First-principles data

reaction Ru(PhEt)(chd)* + O* → Ru(cyclo[C(CH2CH2)CHCHCHCHCH])(chd)* + OH* on Ru(10-15), PhEt: ethylbenzene, chd: 1,3-cyclohexadiene by optB88-vdW//rev-vdW-DF2 (remark: the same calculation in rev-vdW-DF2 missed its lab check; a bond is so stretched that an adsorbate may be little more than its pieces; the barrier may be far too high, as the path may not begin at the reactant's lowest pose) → activation barrier from the separately adsorbed reactants 1.95 eV